DFT results

LaCuO3 (P21/c) / r2SCAN meta-GGA / mean Bader charge (La) 2.17 e / mean Bader charge (Cu) 1.27 e / mean Bader charge (O) -1.15 e
YMg3Pt (P21/m, #11) / r2SCAN meta-GGA / mean Bader charge (Y) 1.58 e / mean Bader charge (Mg) 0.74 e / mean Bader charge (Pt) -3.80 e
Na4SrCl6 (Cmcm, #63) / r2SCAN meta-GGA / mean Bader charge (Na) 0.88 e / mean Bader charge (Sr) 1.64 e / mean Bader charge (Cl) -0.86 e
Ti4CBi2N (P-3m1) / r2SCAN meta-GGA / mean Bader charge (Ti) 1.43 e / mean Bader charge (C) -2.16 e / mean Bader charge (Bi) -0.81 e / mean Bader charge (N) -1.96 e
Sc5HfN6 (C2/m, #12) / r2SCAN meta-GGA / mean Bader charge (Sc) 1.84 e / mean Bader charge (Hf) 2.28 e / mean Bader charge (N) -1.91 e
C4H22Cl3O10Pr (P-1, #2) / r²SCAN+rVV10 / mean Bader charge (Pr) 2.37 e / mean Bader charge (H) 0.47 e / mean Bader charge (C) 0.48 e / mean Bader charge (O) -1.24 e / mean Bader charge (Cl) -0.74 e
Rb4RuH6 (R-3c, #167) / r2SCAN meta-GGA / mean Bader charge (Rb) 0.77 e / mean Bader charge (Ru) 0.21 e / mean Bader charge (H) -0.55 e
Sr2NiPt4Si3 (P-4m2, #115) / r2SCAN meta-GGA / mean Bader charge (Sr) 1.41 e / mean Bader charge (Ni) 0.15 e / mean Bader charge (Pt) -1.34 e / mean Bader charge (Si) 0.80 e
C28H40Cl4N2Nb (P1, #1) / r²SCAN+rVV10 / mean Bader charge (N) -1.30 e / mean Bader charge (H) 0.02 e / mean Bader charge (Nb) 2.38 e / mean Bader charge (C) 0.06 e / mean Bader charge (Cl) -0.57 e
Sc3AgGa2 (P4/mmm) / r2SCAN meta-GGA / mean Bader charge (Sc) 1.44 e / mean Bader charge (Ag) -1.41 e / mean Bader charge (Ga) -1.46 e
CaPtP (I41md, #109) / r2SCAN meta-GGA / mean Bader charge (Ca) 1.46 e / mean Bader charge (Pt) -0.90 e / mean Bader charge (P) -0.55 e
VSb3(PO4)6 (P1, #1) / r²SCAN+U / mean Bader charge (V) 2.12 e / mean Bader charge (Sb) 3.29 e / mean Bader charge (P) 3.91 e / mean Bader charge (O) -1.48 e
La2CoZnSb (P4/mmm, #123) / r²SCAN+rVV10 / mean Bader charge (La) 1.28 e / mean Bader charge (Co) -0.96 e / mean Bader charge (Zn) -0.08 e / mean Bader charge (Sb) -1.52 e
Na2CuPt2O6 (C2/m, #12) / r²SCAN+U / mean Bader charge (Na) 0.88 e / mean Bader charge (Cu) 1.20 e / mean Bader charge (Pt) 1.55 e / mean Bader charge (O) -1.01 e
MoCo2B4 (Immm, #71) / r2SCAN meta-GGA / mean Bader charge (Mo) 1.10 e / mean Bader charge (Co) 0.26 e / mean Bader charge (B) -0.40 e
Ba3SrPt3 (R-3, #148) / r2SCAN meta-GGA / mean Bader charge (Ba) 1.13 e / mean Bader charge (Sr) 1.32 e / mean Bader charge (Pt) -1.57 e